SiCl₄_ad on the NiSi(111) facet terminated by both Ni and Si and already bearing CO at a surface density of 6.9 nm⁻², in-plane cell area 1.16 nm² by rev-vdW-DF2 (remark: the surface itself rearranges) => longest Cl-Si bond length within the adsorbate 2.05 Å